{"formula": "amorphous InGaZnO4 (cooled at 270 K/ps)", "case": "O atom (bonded to 1 In, 1 Ga and 1 Zn; to 1 In, 1 Ga and 2 Zn without the defect; 3.78 Å from the defect) at interstitial H (charge -1; as a hydroxyl; nearest metals Ga at 2.5 Å, Ga at 2.6 Å, Zn at 2.6 Å, Ga at 2.8 Å and Zn at 2.9 Å)", "xc": "LAK on r²SCAN geometries", "remark": "such values missed their lab check; a learned potential made the glass; it may ionize in a larger cell; metals trap two of the electrons, and in HSE06 such forms are almost never as stable as charge +1", "C_Q(¹⁷O) [MHz]": 3.36}